Computed values

Task: estimate the HSE12s+SOC result for the Al5AsSb4(100) surface in Imm2 (8.6 Å thick film) (remark: doubtful: it includes the strain energy of another functional's geometry).
Answer: surface energy σ 0.65 J m-2

Task: estimate the DFT-PBEsol result for the TiPdGe(10-10) surface in P6_3mc (10.9 Å thick film).
Answer: surface energy σ 2.04 J m-2

Q: What does DFT-r2SCAN give for the Sc3Zr(110) surface in P4/mmm (11.3 Å thick film)?
A: The surface energy σ is 1.27 J m-2.

Task: estimate the DFT-PBEsol result for the (11-20) surface of FrYO2 in P63/mmc (7.1 Å film).
Answer: surface energy σ 0.57 J m-2